First-principles data

* IrSe2 (C2/m): r2SCAN mean distance from Se to its 3 nearest neighbours 2.492 Å
* ordered SnS₁.₂₅Te₀.₂₅Se₀.₅ (Pm, No. 6): PBE+D3(BJ) mean distance from Se to its 3 nearest neighbours 2.705 Å, mean distance from Te to its 3 nearest neighbours 2.926 Å
* ordered GeS₀.₂₅Te₀.₅Se₀.₂₅ (Pm, No. 6): rVV10 mean distance from Se to its 3 nearest neighbours 2.640 Å, mean distance from Te to its 3 nearest neighbours 2.821 Å
* Nb3 S5 Se1 (Cm, No. 8): PBE+D3(BJ) mean distance from Se to its 3 nearest neighbours 2.601 Å, mean distance from S to its 3 nearest neighbours 2.464 Å
* ordered SnS₁.₅Te₀.₂₅Se₀.₂₅ (Pm, No. 6): PBE+D3(BJ) mean distance from Se to its 3 nearest neighbours 2.718 Å, mean distance from Te to its 3 nearest neighbours 2.879 Å
* ordered CsHgSbSe₁.₅S₁.₅ (Cm, No. 8): LDA mean distance from Se to its 3 nearest neighbours 2.735 Å, mean distance from S to its 3 nearest neighbours 2.676 Å
* BiSbSeTe2 (Cm): r2SCAN mean distance from Se to its 3 nearest neighbours 2.973 Å
* Bi4TeSe2 (C2/m): PBE+D3(BJ) mean distance from Se to its 3 nearest neighbours 2.911 Å